Computed values

## triclinic Mg3ZnCl8 [#1]
HSEsol results
remark: doubtful: it includes the strain energy of another functional's geometry
enthalpy of mixing ΔH_mix from the Pna21 end members ZnCl2 and MgCl2: 0.379 meV per atom